Computed values

| formula | system | method | remark | result |
|---|---|---|---|---|
| the reaction CH2CH(O)CHC* → CHCH(O)CHC* + H* on Ir(111) | - | r2SCAN+rVV10//rev-vdW-DF2 | the same calculation in rev-vdW-DF2 missed its lab check | activation barrier from the adsorbed reactant 0.70 eV |
| the gas-phase dissociative ionization e⁻ + Hf(NMe2)2(OMe) → Hf(NMe2)2⁺ + OCH3 + 2 e⁻ | - | PBE0-D3(BJ)//ωB97X-D3(BJ) | not checked against measurements | thermochemical threshold energy at 0 K 10.51 eV |
| wurtzite Al0.75Sc0.25N with substitutional Mg on 12.5% of cations, charge-compensated by N vacancies on 4.17% of the N sublattice | stress-free, Al30Sc12Mg6N46 SQS supercell, one configuration, monodomain | PBEsol | the same calculation in r2SCAN+rVV10 missed its lab check | piezoelectric constant d33 31.9 pm/V; piezoelectric constant d31 -11.0 pm/V; piezoelectric constant d15 -2.8 pm/V; piezoelectric constant d33,f of a clamped film (along c) 16.62 pm/V |
| single Cr adatom on free-standing graphene containing a reconstructed V2(555-777) divacancy | - | RPBE on r2SCAN+rVV10 geometries | the same calculation in r2SCAN+rVV10 missed its lab check | binding energy (at its deepest site, against the free atom, positive if bound) 1.08 eV; energy relative to the free atom (at the transition state for passing through) 2.08 eV; energy relative to an adatom on the pristine sheet (at its deepest site) -1.12 eV; energy relative to an adatom on the pristine sheet (at the transition state for passing through) 2.04 eV |
| gas-phase dissociative ionization e⁻ + HfCl2(OtBu) → HfCl2⁺ + OtBu + 2 e⁻ | - | ωB97M-V//ωB97X-D3(BJ) | not checked against measurements | thermochemical threshold energy at 0 K 12.91 eV |
| β-gallium(III) oxide | Fe incorporated on the Ga sublattice (Fe_Ga), charge 0, spin 5/2, on the Ga site with 6 O at a mean 2.00 Å, about Cs symmetry, nucleus: Ga with 6 O at 1.94 to 2.07 Å, 3.05 Å from the atom with the most spin, mean of 2 alike | PBEsol on HSE06 geometries | - | quadrupole coupling eQVzz/h of ⁶⁹Ga 8.64 MHz; net spin on the atom (in its Voronoi cell) 0.005 electrons |
| wurtzite zinc oxide | Hg incorporated on the Zn sublattice (Hg_Zn), charge state 0 | r2SCAN | such values missed their lab check, which had only other elements | initial-state Zn 2p binding-energy shift from the perfect crystal (mean over 10 atoms 3.3 Å from the defect's centre) -0.01 eV; initial-state Zn 2p binding-energy shift from the perfect crystal (one atom 5.2 Å from the defect's centre) 0.06 eV |
| the transition state of the gas-phase reaction CoCp(CO) + Si(OH)(NH2)3 → CoH(OSi(NH2)3)Cp(CO) | singlet path; second reactant: a molecular model of a silanol on nitride; surface modeled: silicon nitride | ωB97X-D3(BJ) | - | magnitude of the imaginary frequency 1173 cm-1; total Hirshfeld charge on the first reactant's atoms 0.15 e |